Simulation summary

crystal	system	method	remark	result
vapor-phase conversion of CoCl2 into Co(SiH2Cl)Cl3 via SiH2Cl2 oxidative addition	-	transition-state theory with Eckart tunneling on r²SCAN-D4//ωB97X-D3(BJ)	the same calculation in ωB97M-V missed its lab check on rates; needs a change of spin, so may be far slower; may be far slower at low pressure; a path in another spin may be far faster	log10 of the rate constant in cm³ molecule⁻¹ s⁻¹ (100 °C, sextet path, high-pressure limit) -55.7; log10 of the rate constant in cm³ molecule⁻¹ s⁻¹ (200 °C, sextet path, high-pressure limit) -46.7; log10 of the rate constant in cm³ molecule⁻¹ s⁻¹ (300 °C, sextet path, high-pressure limit) -40.8; log10 of the rate constant in cm³ molecule⁻¹ s⁻¹ (400 °C, sextet path, high-pressure limit) -36.6
gas-phase ligand-exchange reaction MoI4 + SiH(CH3)3 → MoHI3 + SiI(CH3)3	-	transition-state theory with Eckart tunneling on PW6B95-D3(BJ)//ωB97X-D3(BJ)	not checked against measurements	log₁₀[k∞(100 °C)/(cm³ molec⁻¹ s⁻¹)] -23.8; log₁₀[k∞(200 °C)/(cm³ molec⁻¹ s⁻¹)] -21.9; log₁₀[k∞(300 °C)/(cm³ molec⁻¹ s⁻¹)] -20.6; log₁₀[k∞(400 °C)/(cm³ molec⁻¹ s⁻¹)] -19.7
gas-phase ligand-exchange reaction HfF4 + SiCl4 → HfClF3 + SiCl3F	-	transition-state theory with Eckart tunneling on PW6B95-D3(BJ)//ωB97X-D3(BJ)	not checked against measurements; part of the path wasn't followed, so the barrier may be higher	log₁₀[k∞(100 °C)/(cm³ molec⁻¹ s⁻¹)] -20.1; log₁₀[k∞(200 °C)/(cm³ molec⁻¹ s⁻¹)] -18.9; log₁₀[k∞(300 °C)/(cm³ molec⁻¹ s⁻¹)] -18.1; log₁₀[k∞(400 °C)/(cm³ molec⁻¹ s⁻¹)] -17.6
gas-phase protonolysis Hf(N(CH3)2)4 + N2H4 → Hf(N(CH3)2)3(NH2NH) + HN(CH3)2	-	transition-state theory with Eckart tunneling on r²SCAN-D4//ωB97X-D3(BJ)	the same calculation in ωB97M-V missed its lab check on rates; overstated, as the saddle lies below the reactants	log₁₀[k∞(100 °C)/(cm³ molec⁻¹ s⁻¹)] -12.5; log₁₀[k∞(200 °C)/(cm³ molec⁻¹ s⁻¹)] -13.1; log₁₀[k∞(300 °C)/(cm³ molec⁻¹ s⁻¹)] -13.4; log₁₀[k∞(400 °C)/(cm³ molec⁻¹ s⁻¹)] -13.6
GeCl4 + HN(CH3)2 → GeCl3N(CH3)2 + HCl (gas-phase protonolysis)	-	transition-state theory with Eckart tunneling on ωB97M-V//ωB97X-D3(BJ)	this method missed its lab check on rates	log₁₀[k∞(100 °C)/(cm³ molec⁻¹ s⁻¹)] -18.5; log₁₀[k∞(200 °C)/(cm³ molec⁻¹ s⁻¹)] -17.7; log₁₀[k∞(300 °C)/(cm³ molec⁻¹ s⁻¹)] -17.2; log₁₀[k∞(400 °C)/(cm³ molec⁻¹ s⁻¹)] -16.8
gas-phase ligand-exchange reaction WOF4 + SiH2I2 → WOF3I + SiH2FI	-	transition-state theory with Eckart tunneling on PBE0-D3(BJ)//ωB97X-D3(BJ)	not checked against measurements	log₁₀[k∞(100 °C)/(cm³ molec⁻¹ s⁻¹)] -22.6; log₁₀[k∞(200 °C)/(cm³ molec⁻¹ s⁻¹)] -21.0; log₁₀[k∞(300 °C)/(cm³ molec⁻¹ s⁻¹)] -19.9; log₁₀[k∞(400 °C)/(cm³ molec⁻¹ s⁻¹)] -19.1
gas-phase protolysis PtH2(MeCp)(CH3) + H2 → PtH3(MeCp) + CH4	-	transition-state theory with Eckart tunneling on PBE0-D3(BJ)//ωB97X-D3(BJ)	the same calculation in ωB97M-V missed its lab check on rates; part of the path wasn't followed, so the barrier may be higher	log₁₀[k∞(100 °C)/(cm³ molec⁻¹ s⁻¹)] -35.6; log₁₀[k∞(200 °C)/(cm³ molec⁻¹ s⁻¹)] -30.5; log₁₀[k∞(300 °C)/(cm³ molec⁻¹ s⁻¹)] -27.2; log₁₀[k∞(400 °C)/(cm³ molec⁻¹ s⁻¹)] -24.9
vapor-phase conversion of Pt(CH2CHCH2)2 into PtH(CH2CHCH2)2(OH) via H2O oxidative addition	-	transition-state theory with Eckart tunneling on r²SCAN-D4//ωB97X-D3(BJ)	the same calculation in ωB97M-V missed its lab check on rates; part of the path wasn't followed, so the barrier may be higher; may be far slower at low pressure	log₁₀[k∞(100 °C)/(cm³ molec⁻¹ s⁻¹)] -35.7; log₁₀[k∞(200 °C)/(cm³ molec⁻¹ s⁻¹)] -30.9; log₁₀[k∞(300 °C)/(cm³ molec⁻¹ s⁻¹)] -27.6; log₁₀[k∞(400 °C)/(cm³ molec⁻¹ s⁻¹)] -25.3
gas-phase oxidative addition NbCp(CO)3 + CH3CH2I → Nb(C2H5)CpI(CO)3	-	transition-state theory with Eckart tunneling on PW6B95-D3(BJ)//ωB97X-D3(BJ)	the same calculation in ωB97M-V missed its lab check on rates; may be far slower at low pressure; backside and radical paths weren't searched	log₁₀[k∞(100 °C)/(cm³ molec⁻¹ s⁻¹)] -16.5; log₁₀[k∞(200 °C)/(cm³ molec⁻¹ s⁻¹)] -16.3; log₁₀[k∞(300 °C)/(cm³ molec⁻¹ s⁻¹)] -16.2; log₁₀[k∞(400 °C)/(cm³ molec⁻¹ s⁻¹)] -16.0
gas-phase ligand-exchange reaction WHF5 + BH3 → WH2F4 + BH2F	-	transition-state theory with Eckart tunneling on PW6B95-D3(BJ)//ωB97X-D3(BJ) (ωB97X-V for some structures)	not checked against measurements; overstated, as the saddle lies below the reactants	log₁₀[k∞(100 °C)/(cm³ molec⁻¹ s⁻¹)] -9.2; log₁₀[k∞(200 °C)/(cm³ molec⁻¹ s⁻¹)] -9.2; log₁₀[k∞(300 °C)/(cm³ molec⁻¹ s⁻¹)] -9.2; log₁₀[k∞(400 °C)/(cm³ molec⁻¹ s⁻¹)] -9.5
gas-phase ligand-exchange reaction TaF5 + GeH4 → TaHF4 + GeH3F	-	transition-state theory with Eckart tunneling on PBE0-D3(BJ)//ωB97X-D3(BJ)	not checked against measurements	log₁₀[k∞(100 °C)/(cm³ molec⁻¹ s⁻¹)] -26.6; log₁₀[k∞(200 °C)/(cm³ molec⁻¹ s⁻¹)] -23.6; log₁₀[k∞(300 °C)/(cm³ molec⁻¹ s⁻¹)] -21.7; log₁₀[k∞(400 °C)/(cm³ molec⁻¹ s⁻¹)] -20.3
reaction of gaseous Pt(CH3)2(cod) with SiH2I2 to give Pt(CH3)(cod)I and SiH2ICH3	cod: 1,5-cyclooctadiene	transition-state theory with Eckart tunneling on r²SCAN-D4//ωB97X-D3(BJ)	not checked against measurements; part of the path wasn't followed, so the barrier may be higher	log₁₀[k∞(100 °C)/(cm³ molec⁻¹ s⁻¹)] -29.6; log₁₀[k∞(200 °C)/(cm³ molec⁻¹ s⁻¹)] -26.9; log₁₀[k∞(300 °C)/(cm³ molec⁻¹ s⁻¹)] -25.2; log₁₀[k∞(400 °C)/(cm³ molec⁻¹ s⁻¹)] -23.9
gas-phase abstraction pathway from NbF5 + GeH3 to NbF4 + GeH3F	-	transition-state theory with Eckart tunneling on r²SCAN-D4//ωB97X-D3(BJ)	not checked against measurements	log₁₀[k∞(100 °C)/(cm³ molec⁻¹ s⁻¹)] -15.1; log₁₀[k∞(200 °C)/(cm³ molec⁻¹ s⁻¹)] -14.7; log₁₀[k∞(300 °C)/(cm³ molec⁻¹ s⁻¹)] -14.5; log₁₀[k∞(400 °C)/(cm³ molec⁻¹ s⁻¹)] -14.3
the gas-phase abstraction RuH2(PF3)4 + CH3 → RuH(PF3)4 + CH4	-	transition-state theory with Eckart tunneling on PBE0-D3(BJ)//ωB97X-D3(BJ)	not checked against measurements; overstated, as the saddle lies below the reactants	log₁₀[k∞(100 °C)/(cm³ molec⁻¹ s⁻¹)] -12.1; log₁₀[k∞(200 °C)/(cm³ molec⁻¹ s⁻¹)] -12.3; log₁₀[k∞(300 °C)/(cm³ molec⁻¹ s⁻¹)] -12.3; log₁₀[k∞(400 °C)/(cm³ molec⁻¹ s⁻¹)] -12.3
gas-phase abstraction pathway from Ta(CH3O)5 + NH2 to Ta(CH3O)4(HCHO) + NH3	-	transition-state theory with Eckart tunneling on ωB97M-V//ωB97X-D3(BJ)	not checked against measurements; overstated, as the saddle lies below the reactants	log₁₀[k∞(100 °C)/(cm³ molec⁻¹ s⁻¹)] -11.0; log₁₀[k∞(200 °C)/(cm³ molec⁻¹ s⁻¹)] -11.7; log₁₀[k∞(300 °C)/(cm³ molec⁻¹ s⁻¹)] -12.0; log₁₀[k∞(400 °C)/(cm³ molec⁻¹ s⁻¹)] -12.2
the gas-phase protolysis SiHCl2I + HI → SiHClI2 + HCl	-	transition-state theory with Eckart tunneling on CCSD(T)//ωB97X-D3(BJ)	the same calculation in ωB97M-V missed its lab check on rates; its basis overbinds saddles with such heavy atoms, so the barrier is probably too low	log₁₀[k∞(100 °C)/(cm³ molec⁻¹ s⁻¹)] -37.3; log₁₀[k∞(200 °C)/(cm³ molec⁻¹ s⁻¹)] -32.2; log₁₀[k∞(300 °C)/(cm³ molec⁻¹ s⁻¹)] -28.9; log₁₀[k∞(400 °C)/(cm³ molec⁻¹ s⁻¹)] -26.6
Hf(CH3O)3(OH) + H2O → Hf(CH3O)2(OH)2 + CH3OH (gas-phase protonolysis)	-	transition-state theory with Eckart tunneling on PBE0-D3(BJ)//ωB97X-D3(BJ)	the same calculation in ωB97M-V missed its lab check on rates; overstated, as the saddle lies below the reactants	log₁₀[k∞(100 °C)/(cm³ molec⁻¹ s⁻¹)] -12.2; log₁₀[k∞(200 °C)/(cm³ molec⁻¹ s⁻¹)] -12.5; log₁₀[k∞(300 °C)/(cm³ molec⁻¹ s⁻¹)] -12.7; log₁₀[k∞(400 °C)/(cm³ molec⁻¹ s⁻¹)] -12.7
the gas-phase ligand exchange Al(N(CH3)2)3 + Si2H6 → AlH(N(CH3)2)2 + CH3N(CH3)SiH2SiH3	-	transition-state theory with Eckart tunneling on r²SCAN-D4//ωB97X-D3(BJ)	not checked against measurements	log₁₀[k∞(100 °C)/(cm³ molec⁻¹ s⁻¹)] -17.5; log₁₀[k∞(200 °C)/(cm³ molec⁻¹ s⁻¹)] -17.0; log₁₀[k∞(300 °C)/(cm³ molec⁻¹ s⁻¹)] -16.6; log₁₀[k∞(400 °C)/(cm³ molec⁻¹ s⁻¹)] -16.3
the gas-phase protolysis CrO2Cl2 + CH3OH → CrO2(CH3O)Cl + HCl	-	transition-state theory with Eckart tunneling on r²SCAN-D4//ωB97X-D3(BJ)	the same calculation in ωB97M-V missed its lab check on rates	log₁₀[k∞(100 °C)/(cm³ molec⁻¹ s⁻¹)] -20.2; log₁₀[k∞(200 °C)/(cm³ molec⁻¹ s⁻¹)] -18.9; log₁₀[k∞(300 °C)/(cm³ molec⁻¹ s⁻¹)] -18.1; log₁₀[k∞(400 °C)/(cm³ molec⁻¹ s⁻¹)] -17.4
gas-phase addition WOF4 + SiH3N(CH3)2 → W(N(CH3)2)(SiH3O)F4	-	transition-state theory with Eckart tunneling on PBE0-D3(BJ)//ωB97X-D3(BJ)	not checked against measurements; may be far slower at low pressure	log₁₀[k∞(100 °C)/(cm³ molec⁻¹ s⁻¹)] -19.5; log₁₀[k∞(200 °C)/(cm³ molec⁻¹ s⁻¹)] -18.8; log₁₀[k∞(300 °C)/(cm³ molec⁻¹ s⁻¹)] -18.3; log₁₀[k∞(400 °C)/(cm³ molec⁻¹ s⁻¹)] -17.9
gas-phase protolysis Ta(N(CH3)2)5 + CH3CH(CH3)OH → Ta(CH3CH(CH3)O)(N(CH3)2)4 + HN(CH3)2	-	transition-state theory with Eckart tunneling on r²SCAN-D4//ωB97X-D3(BJ)	the same calculation in ωB97M-V missed its lab check on rates; overstated, as the saddle lies below the reactants	log₁₀[k∞(100 °C)/(cm³ molec⁻¹ s⁻¹)] -13.6; log₁₀[k∞(200 °C)/(cm³ molec⁻¹ s⁻¹)] -14.3; log₁₀[k∞(300 °C)/(cm³ molec⁻¹ s⁻¹)] -14.8; log₁₀[k∞(400 °C)/(cm³ molec⁻¹ s⁻¹)] -15.0
addition channel of the gas-phase MoO2Cl2 + HBr reaction leading to MoO(OH)BrCl2	-	transition-state theory with Eckart tunneling on ωB97M-V//ωB97X-D3(BJ)	not checked against measurements; may be far slower at low pressure	log₁₀[k∞(100 °C)/(cm³ molec⁻¹ s⁻¹)] -22.3; log₁₀[k∞(200 °C)/(cm³ molec⁻¹ s⁻¹)] -20.4; log₁₀[k∞(300 °C)/(cm³ molec⁻¹ s⁻¹)] -19.2; log₁₀[k∞(400 °C)/(cm³ molec⁻¹ s⁻¹)] -18.3
gas-phase protolysis Pt(CH3)2(cod) + CH3SH → Pt(CH3S)(CH3)(cod) + CH4	cod: 1,5-cyclooctadiene	transition-state theory with Eckart tunneling on ωB97M-V//ωB97X-D3(BJ)	this method missed its lab check on rates	log₁₀[k∞(100 °C)/(cm³ molec⁻¹ s⁻¹)] -30.0; log₁₀[k∞(200 °C)/(cm³ molec⁻¹ s⁻¹)] -27.0; log₁₀[k∞(300 °C)/(cm³ molec⁻¹ s⁻¹)] -24.9; log₁₀[k∞(400 °C)/(cm³ molec⁻¹ s⁻¹)] -23.4
gas-phase ligand-exchange reaction MoF5 + SiCl4 → MoClF4 + SiCl3F	-	transition-state theory with Eckart tunneling on PBE0-D3(BJ)//ωB97X-D3(BJ)	not checked against measurements	log₁₀[k∞(100 °C)/(cm³ molec⁻¹ s⁻¹)] -20.4; log₁₀[k∞(200 °C)/(cm³ molec⁻¹ s⁻¹)] -19.3; log₁₀[k∞(300 °C)/(cm³ molec⁻¹ s⁻¹)] -18.5; log₁₀[k∞(400 °C)/(cm³ molec⁻¹ s⁻¹)] -18.0